1. tetragonal SrTiO3, cobalt atom occupying a titanium lattice site, M_tot = 2 μ_B at q = +1, M_tot = 1 μ_B at q = 0: hybrid DFT (HSE06) (remark: the same atoms are lower as another defect; the spin is unsure; depends on the cell's size; the host itself traps this carrier about as well; may include a distortion of the host itself) transition level above valence band (+1/0) 0.40 eV, transition level below conduction band (+1/0) 2.95 eV
2. bare rutile TiO2(110), ordered monolayer of the amine C4H11N (R-NH2 → RNH2*, R = butyl), packing density 5.23 molecules/nm², 2 per supercell: rev-vdW-DF2 (remark: this kind of calculation missed its lab check; sensitive to the slab's thickness; not every molecule is bonded to the surface) monolayer thickness (from the uncoated surface's top atom to the molecules', not counting H) 6.1 Å